Calculated properties

We ran MACE-MPA-0 (machine-learned potential) on MnP-type platinum monogermanide (space group Pnma) (biaxially strained by +0.8% in the (001) plane) and found that its strain energy per atom is 1.217 meV/atom and its average in-plane stress (tensile positive) is 1.439 GPa.

When ordered In₀.₅Ga₀.₅Se₀.₂₅Te₀.₇₅ (space group Fmm2) (biaxially strained by +1.5% in the (100) plane) is calculated with HSE06, the calculated electronic band gap is 0.92 eV.